First-principles data

r2SCAN shifted to the HSE06 gap run on Ca2ZnRhO6 (C2/m) finished: computed onset above band gap = 0.10 eV, onset of direct absorption at 10 per μm = 1.46 eV, direct absorption at 589 nm = 51 per μm, efficiency of an ideal solar cell 0.5 μm thick by direct absorption = 30.1 %
r2SCAN+U shifted to the HSE06 gap run on CrTi3V2(PO4)6 (R3) finished: computed onset above band gap = 0.01 eV, onset of direct absorption at 10 per μm = 1.64 eV, direct absorption at 589 nm = 1.4 per μm, efficiency of an ideal solar cell 0.5 μm thick by direct absorption = 20.1 %
r2SCAN shifted to the HSE06 gap run on Tl2NpTa3O12 (R-3m) finished: computed onset above band gap = 0.99 eV, onset of direct absorption at 10 per μm = 3.86 eV, direct absorption at 589 nm = 0.00 per μm, efficiency of an ideal solar cell 0.5 μm thick by direct absorption = 2.3 %
r2SCAN shifted to the HSE06 gap run on Sr2AuN (R-3m) finished: computed onset above band gap = 0.03 eV, onset of direct absorption at 10 per μm = 2.08 eV, direct absorption at 589 nm = 11 per μm, efficiency of an ideal solar cell 0.5 μm thick by direct absorption = 31.6 %
r2SCAN shifted to the HSE06 gap run on Ca2AgP (P21/m) finished: computed onset above band gap = 0.43 eV, onset of direct absorption at 10 per μm = 1.04 eV, direct absorption at 589 nm = 40 per μm, efficiency of an ideal solar cell 0.5 μm thick by direct absorption = 6.9 %
r2SCAN+rVV10 shifted to the HSE06 gap run on Rb2Cu2USe4 (C2/m) finished: computed onset above band gap = 0.30 eV, onset of direct absorption at 10 per μm = 2.43 eV, direct absorption at 589 nm = 2.0 per μm, efficiency of an ideal solar cell 0.5 μm thick by direct absorption = 19.4 %
r2SCAN+rVV10 shifted to the HSE06 gap run on C16H10Se4 (P21/c) finished: computed onset above band gap = 0.15 eV, onset of direct absorption at 10 per μm = 2.40 eV, direct absorption at 589 nm = 2.4 per μm, efficiency of an ideal solar cell 0.5 μm thick by direct absorption = 20.9 %
r2SCAN shifted to the HSE06 gap run on K2SbF6 (P4_2/mnm) finished: computed onset above band gap = 0.17 eV, onset of direct absorption at 10 per μm = 1.69 eV, direct absorption at 589 nm = 0.00 per μm, efficiency of an ideal solar cell 0.5 μm thick by direct absorption = 4.8 %